First-principles data

Crystal	Case	Theory	Remark	Hf 4f7/2 core ionization energy (relative to the vacuum level of the surface with no adsorbate, calibrated using one experimental peak) [eV]
pristine monoclinic HfO2(-111)	surface Hf atom (bonded to 6 O, and to O of the adsorbate; 1.4 Å below the adsorbate-free surface's top heavy atom; one of 3 alike) beside intact adsorbed dicobalt hexacarbonyl tert-butylacetylene, areal coverage of 0.76 per square nanometer	PBEsol ΔSCF on r²SCAN+rVV10 geometries	its lab check passed, but had no case like this; its calibration, in a metal, may not carry over; at best metastable, as a reacted form is lower; less sure, as electrons probably drifted into a level that the hole pulls down; less sure for a transition metal in a compound	21.33